DFT results

compound; case; method; remark; result
amorphous InGaZnO4 (cooled at 270 K/ps); O atom (bonded to 1 In, 1 Ga and 1 Zn at 1.80 to 2.05 Å), defect-free, quenched sample 8; LAK on r2SCAN geometries; "such values missed their lab check; a learned potential made the glass"; C_Q(¹⁷O) 3.99 MHz
amorphous phase of In-Ga-Zn-O with 4:2:3 cation stoichiometry; "O atom (bonded to 2 In and 1 Zn; 2.76 Å from the defect) at an O vacancy holding two H (charge +2; as one H on metal and a hydroxyl; the missing O was bonded to 4 In; nearest metals In at 2.1 Å, In at 2.3 Å, In at 2.6 Å, In at 2.6 Å and In at 3.3 Å)"; r²SCAN; "such values missed their lab check; a learned potential made the glass"; "C_Q(¹⁷O) 5.09 MHz; quadrupolar asymmetry parameter ηQ 0.26"